crystal; symmetry; system; functional; remark; specific surface energy [J m-2]
tetragonal Ag3Ge5As4P2 (103) surface; I-42m; -; r2SCAN meta-GGA; perhaps lowered by a distortion; 0.85
cubic ScW2Mo (111) surface; F-43m; -; r2SCAN meta-GGA; -; 2.41
tetragonal Mo5Si3; I4/mcm; (111) surface; r2SCAN meta-GGA; -; 2.60
rocksalt hafnium nitride (100) surface; -; -; r2SCAN meta-GGA; -; 1.67
orthorhombic ScNiP (100) surface; Pnma; non-spin-polarized; r2SCAN meta-GGA; -; 2.00
orthorhombic Zr2W3Re (201) surface; Pmma; -; r2SCAN meta-GGA; -; 3.29
rhombohedral AlSbSi2As8Te6 (0001) surface; R3; -; r2SCAN+rVV10; perhaps lowered by a distortion; 1.54
orthorhombic La3NTe3 (001) surface; Pnma; -; r2SCAN+rVV10; -; 0.46
La2AlRhO6; Pmc21; (011) surface; r2SCAN meta-GGA; may be polar; 1.65
orthorhombic ZrCu (111) surface; Cmcm; -; r2SCAN meta-GGA; -; 1.67
cubic Ir3Ge7 (110) surface; Im-3m; -; r2SCAN meta-GGA; -; 1.16
tetragonal Ta2NiRh2Ir3 (110) surface; P-4m2; non-spin-polarized; r2SCAN meta-GGA; -; 3.14